Computed values

LAK on r2SCAN geometries predicts that an O atom (bonded to 2 In, 1 Ga and 1 Zn; 3.03 Å from the defect) at an O vacancy (charge +2; the missing O was bonded to 2 In and 1 Zn; nearest metals In at 2.5 Å, Zn at 2.6 Å, In at 2.7 Å, Ga at 3.3 Å and Ga at 3.6 Å) in amorphous InGaZnO4 with a low mass density of 4.75 g cm⁻³ (remark: such values missed their lab check; a learned potential made the glass; the structure isn't a minimum in HSE06; includes a lasting rearrangement of the glass; the sign means little, as η is near 1) has a ¹⁷O NMR quadrupolar coupling parameter C_Q of 3.11 MHz.